DFT results

1. PdCu3As2 [P-4m2], (001) surface, 11.8 Å film: DFT-LDA specific surface energy 0.97 J m⁻²
2. HfMoN2 [P-6m2], (11-20) surface, 3.6 Å film: DFT (r2SCAN) (remark: doubtful: it includes the strain energy of another functional's geometry) specific surface energy 1.62 J m⁻²